Computed values

Task: estimate the r2SCAN result for ReB2-type WB2 [P63/mmc].
Answer: RMS Fermi velocity v_F,rms 6.56 10⁵ m/s, ħω_p,a 2.93 eV, intraband plasma frequency for b-axis polarisation 2.93 eV and plasma frequency ω_p along c 4.42 eV

Q: What does r2SCAN give for the (101) tetragonal Pd3PtAl4 surface [I4/mmm, tetragonal]?
A: The vacuum work function is 4.5 eV.

Task: estimate the r²SCAN+rVV10 result for orthorhombic Sr2HgAs2 [Cmc21, orthorhombic].
Answer: r2SCAN-BTE phonon thermal conductivity at room temperature, maximised over all directions 1.55 W/mK

Task: estimate the PBEsol result for Pd2AgSi3Sb2P6 [I-42m].
Answer: magnetization M 0.0 μ_B/atom

Task: estimate the HSE06 result for tetragonal ZnThN2 [P4/mmm, tetragonal].
Answer: theoretical density 10.04 g cm⁻³ and formation energy ΔE_cp relative to the most competing phases 229 meV atom⁻¹

Q: What does PBEsol give for the (211) B2 rhodium aluminide surface [Pm-3m, cubic]?
A: The vacuum work function is 4.7 eV.

In the lab, As4S4 (realgar, P21/c) shows a density of 3.48 g/cm³ (specific gravity).
Q: What does r²SCAN+rVV10 give for As4S4 [I-42m]?
A: The theoretical density is 3.39 g cm⁻³, the formation energy ΔE_cp relative to the most competing phases is 29 meV atom⁻¹ and the atomisation energy per atom is 3.20 eV per atom.

Task: estimate the r2SCAN result for the (010) monoclinic MnGeO4 surface [P21/c, monoclinic].
Answer: specific surface energy 1.3 J/m^2